Simulation summary

crystal, space group, case, method, result
Mg5Pd2Ga5, C2/m, -, r2SCAN meta-GGA, G 35.1 GPa; elastic modulus (E) 90.5 GPa; Poisson's ratio (μ) 0.29; density 5.24 g cm⁻³; bulk modulus −V(∂P/∂V) 68.9 GPa; Ranganathan–Ostoja-Starzewski anisotropy index 0.86
LiBaSb, P63/mmc, Mössbauer signal from 121Sb nuclei, r2SCAN+rVV10, Sb isomer shift relative to InSb 1.53 mm/s; quadrupole coupling eQV_zz at the Sb site -0.51 mm/s; electric field gradient Vzz at Sb 1.16 ×10²¹ V/m²; ηQ(Sb) 0.00
Sc3P2S, Immm, -, r2SCAN meta-GGA, orbital-resolved DOS at EF for Sc 3d (eV⁻¹ per Sc atom) 0.44; orbital-resolved DOS at EF for P 3p (eV⁻¹ per P atom) 0.066; orbital-resolved DOS at EF for S 3p (eV⁻¹ per S atom) 0.050
C3H4KN3O4, C2/m, -, r2SCAN+rVV10, enthalpy of formation -0.94 eV per atom
C36 ScFe2, -, -, r2SCAN meta-GGA, bulk modulus 115 GPa
La2NiPdP2, P-6m2, -, r2SCAN meta-GGA, volume-specific absorption cross-section σ_abs/V of a small sphere in H₂O (400–700 nm) 15 μm²/μm³; volume-specific absorption cross-section σ_abs/V of a small sphere in H₂O (700–1350 nm) 4.7 μm²/μm³
RbFePdF6, P312, -, r2SCAN+U, shortest Fe–F bond length 1.95 Å; shortest Pd–F bond length 2.18 Å; shortest Rb–F bond length 2.81 Å
V5Mo2Cr2, P-1, -, r2SCAN meta-GGA, maximum sphere-projected spin moment 1.52 μB
TlSrF5, C2/c, -, r2SCAN meta-GGA, atomic volume 19.0 Å³ per atom
NaTlMgI4, P21/m, -, r2SCAN+rVV10, avg. Bader vol. (Na) 11.3 Å3; avg. Bader vol. (Tl) 33.4 Å3; avg. Bader vol. (Mg) 6.9 Å3; avg. Bader vol. (I) 54.3 Å3
ZrNiRu2B, P4/mmm, -, r2SCAN meta-GGA, atomic volume 13.2 Å³ per atom
SrCaCuGeSi2, Fmmm, -, r2SCAN meta-GGA, magnitude of e²qQ/h at the Ca site 0.284 MHz; frequency of the uppermost Ca NQR line 0.057 MHz; electric field gradient Vzz at Cu 4.92 ×10²¹ V/m²; ηQ(Cu) 0.37; magnitude of e²qQ/h at the Cu site 26.2 MHz; frequency of the uppermost Cu NQR line 13.4 MHz
Na2GaRhO4, P2/m, -, r2SCAN meta-GGA, enthalpy of formation -1.71 eV per atom
Nb2W5, R-3m, -, r2SCAN meta-GGA, bulk modulus 274 GPa
ZrTeS, R3m, -, r2SCAN+rVV10, orbital-resolved DOS at EF for Zr 4d (eV⁻¹ per Zr atom) 0.13; orbital-resolved DOS at EF for Te 5s (eV⁻¹ per Te atom) 0.001; orbital-resolved DOS at EF for Te 5p (eV⁻¹ per Te atom) 0.022; orbital-resolved DOS at EF for S 3p (eV⁻¹ per S atom) 0.035
Tl3SrCd2F9, P-3m1, -, HSE06 hybrid DFT, calculated bandgap 5.37 eV